beta-NaO₇P₂Ti by r2SCAN+U -> Ti 3d orbital occupancy per atom 2.0, occupied Ti 3d band centre relative to the VBM -3.32 eV, P 3p orbital occupancy per atom 1.0, occupied P 3p band centre relative to the VBM -7.47 eV, O 2p orbital occupancy per atom 4.9, occupied O 2p band centre relative to the VBM -5.20 eV
Co(NO₃)₂·2H₂O (P2₁/c) by r2SCAN+U+rVV10 -> O 2p orbital occupancy per atom 4.6, occupied O 2p band centre relative to the VBM -3.85 eV
Ba₂InSe₅Te (Cmc2₁) by r2SCAN+rVV10 -> Ba 5p orbital occupancy per atom 6.0, EF-referenced center of mass of the occupied Ba 5p partial DOS -13.32 eV, In 5s orbital occupancy per atom 1.1, EF-referenced center of mass of the occupied In 5s partial DOS -6.61 eV, In 5p orbital occupancy per atom 1.6, Te 5s orbital occupancy per atom 1.9
Co₇Ni (Fm3̄m) by DFT-r2SCAN -> Co 3d orbital occupancy per atom 7.7, EF-referenced center of mass of the occupied Co 3d partial DOS -3.01 eV, Ni 3d orbital occupancy per atom 8.8, EF-referenced center of mass of the occupied Ni 3d partial DOS -2.44 eV
As₆Ga₂Sr₅ (Pbam) by r2SCAN+rVV10 -> Ga 4s orbital occupancy per atom 1.1, occupied Ga 4s band centre relative to the VBM -7.06 eV, Ga 4p orbital occupancy per atom 2.0, As 4s orbital occupancy per atom 1.7, occupied As 4s band centre relative to the VBM -10.41 eV, As 4p orbital occupancy per atom 4.3
Ba₃In₂MoO₉ (P3̄m1) by DFT-r2SCAN -> Ba 5p orbital occupancy per atom 5.9, occupied Ba 5p band centre relative to the VBM -10.93 eV, In 5s orbital occupancy per atom 0.5, occupied In 5s band centre relative to the VBM -5.47 eV, In 5p orbital occupancy per atom 0.7, occupied In 5p band centre relative to the VBM -3.52 eV
Ga₂Si₂Ti₅ (Cmce) by DFT-r2SCAN -> Ti 3d orbital occupancy per atom 3.0, EF-referenced center of mass of the occupied Ti 3d partial DOS -1.57 eV, Ga 4s orbital occupancy per atom 1.3, EF-referenced center of mass of the occupied Ga 4s partial DOS -6.46 eV, Ga 4p orbital occupancy per atom 2.5, EF-referenced center of mass of the occupied Ga 4p partial DOS -2.18 eV
HfMnSi (Pnma) by DFT-r2SCAN -> Hf 5d orbital occupancy per atom 3.3, EF-referenced center of mass of the occupied Hf 5d partial DOS -2.49 eV, Mn 3d orbital occupancy per atom 5.7, EF-referenced center of mass of the occupied Mn 3d partial DOS -2.79 eV, Si 3p orbital occupancy per atom 3.2, EF-referenced center of mass of the occupied Si 3p partial DOS -3.51 eV
Ge₁₀Sc₁₁ (I4/mmm) by DFT-r2SCAN -> Sc 3d orbital occupancy per atom 1.9, EF-referenced center of mass of the occupied Sc 3d partial DOS -2.02 eV, Ge 4s orbital occupancy per atom 1.4, EF-referenced center of mass of the occupied Ge 4s partial DOS -8.78 eV, Ge 4p orbital occupancy per atom 3.2, EF-referenced center of mass of the occupied Ge 4p partial DOS -2.77 eV
GePtY (P6̄m2) by DFT-r2SCAN -> Ge 4p orbital occupancy per atom 3.0, EF-referenced center of mass of the occupied Ge 4p partial DOS -3.18 eV
CaIrRhSi₂ (I4̄m2) by DFT-r2SCAN -> Rh 4d orbital occupancy per atom 8.5, EF-referenced center of mass of the occupied Rh 4d partial DOS -3.39 eV, Ir 5d orbital occupancy per atom 8.2, EF-referenced center of mass of the occupied Ir 5d partial DOS -3.61 eV, Si 3p orbital occupancy per atom 3.0, EF-referenced center of mass of the occupied Si 3p partial DOS -4.08 eV
Sc8NiAu2 (C2/m) by DFT-r2SCAN -> Sc 3d orbital occupancy per atom 1.9, EF-referenced center of mass of the occupied Sc 3d partial DOS -1.36 eV, Ni 3d orbital occupancy per atom 8.8, EF-referenced center of mass of the occupied Ni 3d partial DOS -2.36 eV, Au 5d orbital occupancy per atom 9.5, EF-referenced center of mass of the occupied Au 5d partial DOS -5.34 eV